Simulation summary

Formula; System; Method; Remark; Shortest bond from adsorbate F to surface Ti [Å]
atomic F adsorbed on bare C54-TiSi2(001); areal density of adsorbates: 0.64 nm⁻²; RPBE; "the thin slab distorts; the surface is metastable, as it has a lower form"; 1.82